Calculations on MoO(C<sub>2</sub>H<sub>4</sub>)F<sub>3</sub>* → MoOF<sub>3</sub>* + C<sub>2</sub>H<sub>4</sub>* on Mo(110) with harmonic transition-state theory on optB88-vdW//rev-vdW-DF2 (remark: the same calculation in rev-vdW-DF2 missed its lab check on barriers) yield a log10(k<sub>f</sub>/s⁻¹) at 200 °C of 10.5, a log10(k<sub>f</sub>/s⁻¹) at 300 °C of 10.9, a log10(k<sub>f</sub>/s⁻¹) at 400 °C of 11.1 and a log10 of the reverse rate constant in s⁻¹ at 300 °C, per site at unit coverages of 6.0.
With harmonic transition-state theory on r²SCAN+rVV10//rev-vdW-DF2, we obtain for the loss of one Cl atom from adsorbed RuCl<sub>2</sub> to the Ru(0001) surface, leaving RuCl* and Cl* (remark: the same calculation in rev-vdW-DF2 missed its lab check on barriers) a log10(k<sub>f</sub>/s⁻¹) at 200 °C of 9.3, a log10(k<sub>f</sub>/s⁻¹) at 300 °C of 9.9, a log10(k<sub>f</sub>/s⁻¹) at 400 °C of 10.3 and a log10 of the reverse rate constant in s⁻¹ at 300 °C, per site at unit coverages of 7.0.
With harmonic transition-state theory on r²SCAN+rVV10//rev-vdW-DF2, we obtain for the elementary step cyclo[C(CCH)CCHCHCH]* + O* -> cyclo[C(CCH)CCCHCH]* + OH* on the Ir(211) surface (remark: the same calculation in rev-vdW-DF2 missed its lab check on barriers; the barrier may be too low, as DFT didn't follow the whole path) a 200 °C forward rate constant per site at unit coverages, log10(k/s⁻¹) of -6.4, a 300 °C forward rate constant per site at unit coverages, log10(k/s⁻¹) of -3.1, a 400 °C forward rate constant per site at unit coverages, log10(k/s⁻¹) of -0.7 and a log10 of the reverse rate constant in s⁻¹ at 300 °C, per site at unit coverages of 3.9.
With harmonic transition-state theory on rev-vdW-DF2, we obtain for the surface step Rh(CH<sub>2</sub>CHCH<sub>2</sub>)* + H* → Rh* + CH<sub>3</sub>CHCH<sub>2</sub>* on the Rh(211) surface (remark: this method missed its lab check on barriers) a 200 °C forward rate constant per site at unit coverages, log10(k/s⁻¹) of 5.7, a 300 °C forward rate constant per site at unit coverages, log10(k/s⁻¹) of 7.0, a 400 °C forward rate constant per site at unit coverages, log10(k/s⁻¹) of 7.8 and a log10 of the reverse rate constant in s⁻¹ at 300 °C, per site at unit coverages of 10.8.